Simulation summary

Crystal; Symmetry; Case; Theory; Remark; Average volume per atom [Å³ per atom]
YAlIn2F8; P-1; -; LDA; -; 14.4
LaYCo; Immm; 8 GPa; PBEsol; -; 21.5
NbCu3; I4/mmm; -; PBEsol; -; 12.9
W3TiRh2; Fmm2; -; PET-MAD-S 1.6 (machine-learned potential); -; 15.8
BaMg2P2O8; P-3; -; r²SCAN; -; 15.3
Cs2ZnCl2Br2; I4/mmm; -; r²SCAN-L; -; 32.8
Li2TiTeO6; R3; -; MACE-MPA-0 (machine-learned potential); -; 11.1
Ti5Ge; Cmmm; -; HSE06; -; 16.4
CaAgSeCl; R-3m; (0001) biaxial strain, ε = +1.5%; rVV10; -; 24.8
CdZnSi2P4; I-4; -; PBEsol; -; 19.8
CdHg6Te7; R3m; -; Stillinger-Weber (force field); -; 33.7
MnFe2In; Fm-3m; -; LAK; not the ground state; 15.8